Computed values

compound; space group; case; functional; remark; result; observed
tritin tetranitride (Sn₃N₄); P31c; -; PET-MAD-S 1.6+D3(BJ) (machine-learned potential); -; minimum optical phonon frequency ω_min at the Γ point (imaginary modes negative) 65.51 cm-1; -
Pt3PdGe2Si2; Pm; +0.8% uniaxial strain along [100]; r2SCAN; -; "lattice parameter a 5.741 Å; b-axis length 3.616 Å; unit cell dimension c 6.079 Å; mass density 11.75 g/cm^3; average nearest-neighbour interatomic distance 2.437 Å; distance from palladium to the closest atom in its first coordination shell 2.480 Å"; -
Sn₆S₃Se₂Te; P2/m; -; PBEsol; -; "mass density 5.848 g/cm^3; average nearest-neighbour interatomic distance 2.933 Å; lattice parameter a 7.242 Å; b-axis length 4.185 Å; unit cell dimension c 10.25 Å; conventional-cell β 90.14 degrees"; -
ZrTi4N5; R-3m; +1.6% biaxial strain in the (0001) plane, other dimensions held; LDA; -; calculated band gap 0.00 eV; -
BaSrZr2O6; Amm2; -; PBE; doubtful; hole conductivity effective mass (directional harmonic mean) 1.343 m_0; -
zinc-blende ZnS; F-43m; -; HSE06@PBE; -; calculated band gap 3.41 eV; band gap 3.6 eV (sphalerite)
HfW₂CN₂; P3m1; at 2 GPa; r2SCAN; -; "lattice parameter a 3.159 Å; unit cell dimension c 17.91 Å; mass density 12.57 g/cm^3; average nearest-neighbour interatomic distance 1.990 Å; Hf-site bond length averaged over the 4 nearest neighbours 2.063 Å"; -
rhombohedral elemental bismuth; R-3m; (0001) in-plane biaxial strain of +1.5%; PET-MAD-S 1.6 (machine-learned potential); without LO-TO splitting; ω_max(Γ) 106 cm-1; unstrained Bi (A7, R-3m): highest zone-centre phonon 2.9 THz (A1g mode, pump-probe coherent phonon)
sodium lanthanum titanate (NaLaTi₂O₆); Pmm2; -; HSEsol; -; calculated min. direct gap 3.680 eV; -
Rb₂Ni₃SnF₁₂; R-3m; -; PBE+U; -; "lattice parameter a 7.352 Å; unit cell dimension c 19.02 Å"; -
CuMgS₂; P-4m2; -; LDA; -; average volume per atom 19.4 Å3/atom; -
wurtzite cadmium monoxide; -; (0001) in-plane biaxial strain of -1%; PBE0; -; calculated min. direct gap 1.775 eV; CdO (Fm-3m): smallest direct gap 2.22 eV (polycrystal, optical, degenerate n-type, annealed at 800 C, Burstein shifted, photocurrent spectroscopy)
BaCaTi2O6; Amm2; +1% biaxial strain in the (001) plane; PBE; without LO-TO splitting; ω_max(Γ) 699 cm-1; -
MgCdSSe; Pmm2; ε_biax = -3% in the (001) plane, all other strains zero; PBEsol; without LO-TO splitting; ω_max(Γ) 370 cm-1; -
Al₂AsPO₈; P222; (100) in-plane biaxial strain of -1.6%; PBE+D3(BJ); -; "hole conductivity effective mass (directional harmonic mean) 4.517 m_0; elastic strain energy 3.200 meV atom⁻¹; average in-plane stress (tensile positive) -1.865 GPa"; -
ScInN2; Pmn21; +0.8% uniaxial strain along [001]; B3PW91; -; calculated min. direct gap 2.889 eV; -
Ge₃Sn₃N₈; R3; -; PET-OMat-S (machine-learned potential); -; bulk modulus K 123 GPa; -
In₄GaSc₃N₈; P3m1; -; PET-OMat-S (machine-learned potential); -; enthalpy of formation -0.66 eV/atom; -
lead monoselenide (PbSe); -; sheet, uniaxially strained in-plane by +1%, normal to a shortest lattice vector; r2SCAN; without LO-TO splitting; ω_max(Γ) 179 cm-1; -
Mg₂Co₃Ni₃C₂; P-4m2; -; PET-OMat-S (machine-learned potential); -; average volume per atom 10.9 Å3/atom; -
W₂MoO₉; Cmmm; under uniaxial strain of -0.75% in the [001] direction; BLYP; doubtful: the gap is so narrow that the bands may be inverted; hole conductivity effective mass (directional harmonic mean) 1.817 m_0; -
HfNb2CN2; P3m1; +3% biaxial strain in the (0001) plane; LDA; -; calculated band gap 0.00 eV; -
Cr₂P₂VO₈; P2₁/c; -; PBE+U; -; average volume per atom 12.5 Å3/atom; -
RuCo₃Si₈; C2/m; at 4.5 GPa; PBEsol; -; "lattice parameter a 12.51 Å; b-axis length 3.748 Å; unit cell dimension c 6.599 Å; mass density 5.449 g/cm^3; average nearest-neighbour interatomic distance 2.287 Å; distance from cobalt to the closest atom in its first coordination shell 2.263 Å"; -